Calculated properties

Pt(111), with a quarter layer of O in fcc hollows (2×2), surface Pt atom (bonded to 9 Pt, and to C of the adsorbate; 1.0 Å below the adsorbate-free surface's top heavy atom; one of 2 alike) beside the adsorbed product of the step RuCp2 → Ru(C5H5)* + C5H5*, coverage 0.94 per nm² | PBEsol ΔSCF on r2SCAN+rVV10 geometries (remark: its lab check passed, but had no case like this; the program warned about the relaxation's electronic state; the product may have lower forms) | Pt 4f7/2 binding energy (referenced to the Fermi level, calibrated to one measured line): 71.19 eV | Pt 4f7/2 chemical shift referenced to the substrate's own Pt 4f7/2 line: 0.13 eV